{"compound": "alpha-Al2O3", "space_group": "R-3c", "system": "Ge on Al's site next to Si on Al's site, in its lowest form at each charge", "method": "r²SCAN", "remark": "the pair may not be bound; not checked against measurements", "lowest diagonal component of the elastic dipole tensor in its principal axes, for charge state +2 and a Fermi level at the valence band edge (positive if it swells the crystal) [eV]": -5.6, "elastic dipole P_mid (intermediate eigenvalue, positive for outward expansion of the crystal), charge +2, EF = VBM [eV]": -5.6, "P1 in the +2 charge state for EF = Ev (elastic dipole principal values ordered P1 ≥ P2 ≥ P3, positive for dilatation of the crystal) [eV]": 11.1}
{"compound": "monoclinic HfO2", "space_group": "P21/c", "system": "W on Hf's site next to Y on Hf's site, in its lowest form at each charge", "method": "DD-r²SCAN", "remark": "not checked against measurements", "lowest diagonal component of the elastic dipole tensor in its principal axes, for charge state +1 and a Fermi level at the valence band edge (positive if it swells the crystal) [eV]": -1.7, "elastic dipole P_mid (intermediate eigenvalue, positive for outward expansion of the crystal), charge +1, EF = VBM [eV]": 1.9, "P1 in the +1 charge state for EF = Ev (elastic dipole principal values ordered P1 ≥ P2 ≥ P3, positive for dilatation of the crystal) [eV]": 4.1}
{"compound": "ordered Hf0.5Zr0.5O2", "space_group": "Pc", "system": "N_O–Sr_Hf complex, alloy with ordered site occupancies, energetically preferred defect structure taken separately for each charge", "method": "r²SCAN", "remark": "the supercell may bias an open shell's anisotropy; not checked against measurements", "lowest diagonal component of the elastic dipole tensor in its principal axes, for charge state +2 and a Fermi level at the valence band edge (positive if it swells the crystal) [eV]": 15.5, "elastic dipole P_mid (intermediate eigenvalue, positive for outward expansion of the crystal), charge +2, EF = VBM [eV]": 22.4, "P1 in the +2 charge state for EF = Ev (elastic dipole principal values ordered P1 ≥ P2 ≥ P3, positive for dilatation of the crystal) [eV]": 33.0}
{"compound": "beta-Ga2O3", "space_group": "C2/m", "system": "vanadium (V, which isn't a vacancy) on Ga's site, in its lowest form at each charge", "method": "r²SCAN", "remark": "the supercell may bias an open shell's anisotropy; not checked against measurements", "P_min (q = 0), lowest principal value of the elastic dipole tensor Pij (P > 0 for expansion) [eV]": 1.4, "second-largest principal component of the elastic dipole tensor for charge state 0 (positive if the defect expands the lattice) [eV]": 2.0, "largest principal value of the elastic dipole tensor in charge state 0 (positive for lattice expansion) [eV]": 2.4}